Within PET-OMAD-S (machine-learned potential), In2PN (R3m, rhombohedral) is found to have an elastic constant C44 of 27.72 GPa, a Poisson's ratio νH in the Hill approximation of 0.326, a theoretical Vickers hardness (Hv, empirical model) of 5.094 GPa, a polycrystalline P-wave velocity of 4.803 km/s, a polycrystalline shear wave velocity of 2.443 km/s and an elastic-constant Debye temperature TD of 299.4 K.

BaAlSi (P-6m2, hexagonal) (keeping the BaAlGe lattice) was studied in PET-OMAD-S (machine-learned potential), where its elastic constant C44 equals 32.97 GPa, its Poisson's ratio νH in the Hill approximation equals 0.186, its polycrystalline P-wave velocity equals 4.746 km/s, its polycrystalline shear wave velocity equals 2.949 km/s and its elastic-constant Debye temperature TD equals 320.5 K.

ZrAg2Zn (Fm-3m, cubic) was studied in DFT-PBEsol, where its elastic constant C44 equals 56.49 GPa and its Poisson's ratio νH in the Hill approximation equals 0.401.

Within DFT-PBEsol, fluorite-type AuGa2 is found to have an elastic constant C44 of 26.04 GPa, a direction-averaged ωp of 7.641 eV, a ρ0λ averaged over transport directions of 10.23 10⁻¹⁶ Ω m², a Poisson's ratio νH in the Hill approximation of 0.399, a polycrystalline P-wave velocity of 3.356 km/s and a polycrystalline shear wave velocity of 1.374 km/s.

matlockite-type PbFBr was studied in PET-OMAD-S (machine-learned potential), where its elastic constant C44 equals 18.49 GPa, its Poisson's ratio νH in the Hill approximation equals 0.329, its polycrystalline P-wave velocity equals 2.883 km/s, its polycrystalline shear wave velocity equals 1.456 km/s and its elastic-constant Debye temperature TD equals 174.3 K.

Within DFT-PBEsol, GaB2As2Sb (I-4m2) is found to have an elastic constant C44 of 85.49 GPa, a Poisson's ratio νH in the Hill approximation of 0.204, a theoretical Vickers hardness (Hv, empirical model) of 10.95 GPa, a polycrystalline P-wave velocity of 5.901 km/s, a polycrystalline shear wave velocity of 3.598 km/s and an elastic-constant Debye temperature TD of 452.1 K.

Ta2VN3 (P-6m2, hexagonal) was studied in PET-OMat-S (machine-learned potential), where its elastic constant C44 equals 178.2 GPa, its Poisson's ratio νH in the Hill approximation equals 0.229, its polycrystalline P-wave velocity equals 7.053 km/s, its polycrystalline shear wave velocity equals 4.182 km/s and its elastic-constant Debye temperature TD equals 635.1 K.

Within PET-OMAD-S (machine-learned potential), HfGeS (P4/nmm) is found to have an elastic constant C44 of 68.13 GPa, a highest Γ-point phonon frequency of the simulation cell of 315.0 cm⁻¹, a Poisson's ratio νH in the Hill approximation of 0.260, a polycrystalline P-wave velocity of 5.003 km/s, a polycrystalline shear wave velocity of 2.849 km/s and an elastic-constant Debye temperature TD of 367.2 K.

Within PET-OMat-S (machine-learned potential), AgMo3 (P4/mmm, tetragonal) is found to have an elastic constant C44 of 92.74 GPa, a Poisson's ratio νH in the Hill approximation of 0.346, a polycrystalline P-wave velocity of 4.831 km/s, a polycrystalline shear wave velocity of 2.343 km/s and an elastic-constant Debye temperature TD of 308.1 K.

TaMo3N4 (P-6m2, hexagonal) was studied in MACE-MPA-0 (machine-learned potential), where its elastic constant C44 equals 160.7 GPa, its Poisson's ratio νH in the Hill approximation equals 0.299, its polycrystalline P-wave velocity equals 7.733 km/s, its polycrystalline shear wave velocity equals 4.137 km/s and its elastic-constant Debye temperature TD equals 632.5 K.

zircon-type ScPO4 (I4_1/amd, tetragonal) was studied in PET-OMAD-S (machine-learned potential), where its elastic constant C44 equals 96.37 GPa, its highest Γ-point phonon frequency of the simulation cell equals 1053 cm⁻¹, its Poisson's ratio νH in the Hill approximation equals 0.275, its polycrystalline P-wave velocity equals 8.531 km/s, its polycrystalline shear wave velocity equals 4.756 km/s and its elastic-constant Debye temperature TD equals 720.8 K.

WMoC (I-4m2, tetragonal) was studied in PET-OMAD-S (machine-learned potential), where its elastic constant C44 equals 111.1 GPa, its Poisson's ratio νH in the Hill approximation equals 0.294, its polycrystalline P-wave velocity equals 5.956 km/s, its polycrystalline shear wave velocity equals 3.218 km/s and its elastic-constant Debye temperature TD equals 463.9 K.

Within PET-OMAD-S (machine-learned potential), SrZn2N2 (P-3m1) is found to have an elastic constant C44 of 86.54 GPa, a Poisson's ratio νH in the Hill approximation of 0.222, a polycrystalline P-wave velocity of 6.083 km/s, a polycrystalline shear wave velocity of 3.638 km/s and an elastic-constant Debye temperature TD of 507.6 K.

Ru2GeHf (P4/mmm, tetragonal) was studied in MACE-MPA-0 (machine-learned potential), where its elastic constant C44 equals 90.09 GPa, its Poisson's ratio νH in the Hill approximation equals 0.308, its polycrystalline P-wave velocity equals 5.361 km/s, its polycrystalline shear wave velocity equals 2.825 km/s and its elastic-constant Debye temperature TD equals 378.9 K.

Within PET-OMat-S (machine-learned potential), ordered Ga0.25Al0.75Sb0.5As0.5 (P-4m2, tetragonal) is found to have an elastic constant C44 of 42.06 GPa, a Poisson's ratio νH in the Hill approximation of 0.254, a theoretical Vickers hardness (Hv, empirical model) of 4.945 GPa, a polycrystalline P-wave velocity of 4.847 km/s, a polycrystalline shear wave velocity of 2.782 km/s and an elastic-constant Debye temperature TD of 307.9 K.

NbMo2Al (P4/mmm) was studied in SevenNet-0 (machine-learned potential) (remark: doubtful: it relaxed to a cell whose proportions differ from the given one's by over 8%), where its elastic constant C44 equals 42.72 GPa, its Poisson's ratio νH in the Hill approximation equals 0.401, its polycrystalline P-wave velocity equals 5.458 km/s, its polycrystalline shear wave velocity equals 2.220 km/s and its elastic-constant Debye temperature TD equals 294.4 K.